DFT results

Within r²SCAN+D3(BJ), a neutral interstitial fluorine atom (F_{i}) in Mg3CdZn2O6 (space group C222, no. 21) (24-atom cell, from the pure elements) is found to have a formation energy of -0.29 eV.

Within DFT-r2SCAN, a neutral titanium vacancy (V_{Ti}) in BaLaTi2O6 (space group P4/mmm, no. 123) (30-atom cell, from the pure elements) is found to have a formation energy of 6.74 eV.

Within vdW-DF2, a neutral gold vacancy (V_{Au}) in Ni5AuSn2 (space group Ama2, no. 40) (48-atom cell, from the pure elements) (remark: doubtful: it includes the strain energy of another functional's geometry) is found to have a formation energy of -1.93 eV.

Within PET-OMAD-S (machine-learned potential), a neutral selenium vacancy (V_{Se}) (site 2 of 3) in Cd2SSe (space group Pm, no. 6) (24-atom cell, from the pure elements) is found to have a formation energy of 2.60 eV.

Within DFT-HSE06, a neutral carbon vacancy (V_{C}) in Ta2AlC (space group R3m, no. 160) (28-atom cell, from the pure elements) (remark: doubtful: it includes the strain energy of another functional's geometry) is found to have a formation energy of 2.32 eV.

Within MACE-MPA-0 (machine-learned potential), a neutral niobium vacancy (Vac_{Nb}) (site 1 of 5) in Nb14VSn (space group P4/mmm, no. 123) (32-atom cell, from the pure elements) is found to have a formation energy of 2.57 eV.

Within DFT-r2SCAN, a neutral Pt-on-Ag antisite in PtAu4Ag (space group Cmmm) (36-atom cell, from the pure elements) (remark: doubtful) is found to have a formation energy of 0.25 eV.

Within DFT-PBEsol, a neutral interstitial xenon atom (Xe_{i}) in Ca2TiO4 (space group Fddd, no. 70) (28-atom cell, from the pure elements) is found to have a formation energy of 4.11 eV.

Within DFT-PBEsol, neutral antisite zirconium on the bismuth sublattice (Zr_{Bi}) in Zr6GaBi2 (space group P-62m, no. 189) (27-atom cell, from the pure elements) is found to have a formation energy of 2.89 eV.

A neutral arsenic vacancy (V_{As}) (next to 3 Mo and 1 Nb) in MoNbAs3 (space group C2/m, no. 12) (30-atom cell, from the pure elements) was studied in DFT-PBEsol, where its formation energy equals 2.99 eV.

Neutral antisite copper on the platinum sublattice (Cu_{Pt}) (6-fold site) in Ca3Pt7Cu2 (space group C2/m, no. 12) (36-atom cell, from the pure elements) was studied in DFT-HSE06 (remark: doubtful: it includes the strain energy of another functional's geometry), where its formation energy equals 0.51 eV.

A neutral Mn vacancy in MnPt2Cu5 (space group Pbam) (32-atom cell, from the pure elements) was studied in r²SCAN+rVV10 (remark: doubtful: it includes the strain energy of another functional's geometry), where its formation energy equals 2.38 eV.

Neutral interstitial oxygen (O_{i}) in SrMg2Ti2O7 (space group Imm2, no. 44) (24-atom cell, from the pure elements) was studied in SevenNet-l3i5 (machine-learned potential), where its formation energy equals 1.28 eV.

Within DFT-HSE06, a neutral silicon vacancy (V_{Si}) (site 4 of 5) in Ge7Si5 (space group Pm, no. 6) (24-atom cell, Ge-rich) (remark: doubtful: it includes the strain energy of another functional's geometry) is found to have a formation energy of 2.85 eV.

Within DFT-r2SCAN, neutral antisite indium on the arsenic sublattice (In_{As}) (next to 4 In) in In4AlAs4Sb (space group I-4m2, no. 119) (30-atom cell, from the pure elements) is found to have a formation energy of 2.37 eV.

Within DFT-r2SCAN, a neutral nickel vacancy (V_{Ni}) in NiZnGa (space group Pmmm, no. 47) (36-atom cell, from the pure elements) is found to have a formation energy of 1.46 eV.

A neutral bismuth vacancy (V_{Bi}) in bismuth monophosphide (BiP) (space group P2/m, no. 10) (32-atom cell, Bi-rich) was studied in PET-OMat-S (machine-learned potential) (remark: doubtful: it relaxed to a cell whose proportions differ from the given one's by over 8%), where its formation energy equals 1.17 eV.

Within DFT-r2SCAN, neutral interstitial aluminum (Al_{i}) in BaPt4Al6 (space group P-6m2, no. 187) (33-atom cell, from the pure elements) is found to have a formation energy of 2.21 eV.

Within DFT-HSE06, neutral interstitial iron (Fe_{i}) in ZnFePO5 (space group P-1, no. 2) (32-atom cell, from the pure elements) (remark: doubtful: it includes the strain energy of another functional's geometry) is found to have a formation energy of -0.48 eV.

Within r²SCAN-L, a neutral Pd vacancy (14-fold site) in YPd8Cu4 (space group C2/m) (26-atom cell, from the pure elements) (remark: doubtful: it includes the strain energy of another functional's geometry) is found to have a formation energy of 1.27 eV.

Within MACE-MPA-0 (machine-learned potential), a neutral ruthenium vacancy (V_{Ru}) (site 3 of 3) in Ru5Al6 (space group C2/m, no. 12) (33-atom cell, Al-rich) is found to have a formation energy of 0.41 eV.

Within PET-MAD-S 1.6 (machine-learned potential), a neutral aluminum vacancy (V_{Al}) in La3CuAl3Si2 (space group P31m, no. 157) (27-atom cell, from the pure elements) is found to have a formation energy of 1.07 eV.

Within DFT-PBEsol, neutral interstitial silicon (Si_{i}) in Zn2Si3O8 (space group C2/m, no. 12) (39-atom cell, from the pure elements) is found to have a formation energy of 1.68 eV.

A neutral oxygen vacancy (V_{O}) (next to 1 Ti and 1 Zr) in Ba2ZrTiO6 (space group P4mm, no. 99) (30-atom cell, from the pure elements) was studied in DFT-r2SCAN, where its formation energy equals 6.59 eV.

A neutral niobium vacancy (V_{Nb}) (next to 12 Nb and 2 W) in Nb5W (space group Cmmm, no. 65) (24-atom cell, Nb-rich) was studied in MACE-MPA-0 (machine-learned potential), where its formation energy equals 3.19 eV.

Neutral interstitial iodine (I_{i}) in AgCu2I4 (space group P-42m, no. 111) (28-atom cell, from the pure elements) was studied in DFT-r2SCAN, where its formation energy equals 0.98 eV.

Within r²SCAN+SOC, neutral antisite platinum on the hafnium sublattice (Pt_{Hf}) (site 1 of 2) in a sheet of Hf3PtS8 (36-atom cell, from the pure elements) (remark: doubtful: it includes the strain energy of another functional's geometry) is found to have a formation energy of 4.19 eV.

Neutral antisite aluminum on the molybdenum sublattice (Al_{Mo}) in Mo2AlN (space group P63/mmc, no. 194) (32-atom cell, from the pure elements) was studied in MACE-MPA-0 (machine-learned potential), where its formation energy equals -1.05 eV.

Within DFT-PBEsol, a neutral O vacancy (site 5 of 8) in Mg5Zn3O8 (space group Pm) (32-atom cell, from the pure elements) is found to have a formation energy of 6.82 eV.

A neutral Se vacancy in CsLiHgSe2 (space group C2/m) (30-atom cell, from the pure elements) was studied in r²SCAN+D3(BJ)-ATM, where its formation energy equals 1.67 eV.

A neutral gold vacancy (V_{Au}) (site 3 of 3) in Au5Ag (space group P4/mmm, no. 123) (24-atom cell, Ag-rich) was studied in PET-OMat-S (machine-learned potential), where its formation energy equals 0.45 eV.

A neutral iridium vacancy (V_{Ir}) (site 1 of 3) in Ir5AuZn6 (space group Immm, no. 71) (24-atom cell, from the pure elements) was studied in DFT-HSE06 (remark: doubtful: it includes the strain energy of another functional's geometry), where its formation energy equals 0.39 eV.